We ran GGA-PBE on the (010) surface of TiPdSi2 (P21/m) (3.5 Å film) and found that its N(E) within ~0.2 eV of EF is 0.756 states/eV per atom.

We ran r²SCAN+rVV10 on a two-dimensional crystal of PtSTe3Ti (No. 6) (1 layer thick) and found that its N(E) within ~0.2 eV of EF is 0.221 states/eV per atom.

When the (101) facet of CuAu-type BiNa (16.9 Å thick layer) is calculated with WC (remark: doubtful), the N(E) within ~0.2 eV of EF is 0.380 states/eV per atom.

When the (100) facet of ordered Al0.75In0.25 (No. 139) (10.5 Å thick layer) is calculated with r²SCAN, the N(E) within ~0.2 eV of EF is 0.435 states/eV per atom.